Simulation summary

We ran hybrid DFT (HSE06) on Cu2MnI4 in Fmm2 and found that its theoretical bandgap is 3.25 eV.

We ran DFT (r2SCAN) on magnetite (Fe3O4) in Fd-3m (+2% axial strain in the [110] direction) and found that its magnetic moment per atom is 0.57 μB/atom. Experiment gives unstrained Fe3O4 (inverse spinel, Fd-3m) a saturation moment per atom of 0.586 μB (low temperature).

When InAl4As4Sb in I-4m2 (2 GPa) is calculated with GFN1-xTB (tight binding), the volume is 22.5 Å³/atom.

We ran DFT (r2SCAN) on WCoRu3 in Cm and found that its calculated density is 13.52 g/cm³, its ⟨dNN⟩ is 2.598 Å, its lattice parameter a is 8.418 Å, its b lattice parameter is 3.764 Å, its lattice constant c is 5.960 Å and its angle β between the conventional lattice vectors a and c is 134.7 deg.

We ran DFT (r2SCAN) on AgAlGeO4 in I-4 (I-4 atomic arrangement with 100% mixed pairs) and found that its theoretical bandgap is 2.09 eV.

We ran DFT (r2SCAN) on PtTeSe in Pmn21 and found that its electronic DOS in a window of about ±0.2 eV centered on the Fermi energy is 0.579 states/eV per atom.

We ran DFT (LDA) on Ge2CuS3 in P-3m1 and found that its lowest zone-centre optic mode frequency (negative when imaginary) is 98.67 cm⁻¹.

When Mg4Mo3WN8 in Imm2 (biaxial ε∥ = -2%, (001) plane) is calculated with GW (G0W0 from r2SCAN), the theoretical Eg (direct) is 2.045 eV.